First-principles data

YNi₂Ge₂ (P4/nmm, #129) was studied in r2SCAN, where its Y 4d PDOS per atom integrated over occupied states equals 2.2, its yttrium 4d band centre (filled states only, Fermi level at zero) equals -2.84 eV, its Ni 3d PDOS per atom integrated over occupied states equals 8.9, its nickel 3d band centre (filled states only, Fermi level at zero) equals -2.18 eV, its Ge 4s PDOS per atom integrated over occupied states equals 1.4 and its germanium 4s band centre (filled states only, Fermi level at zero) equals -9.27 eV.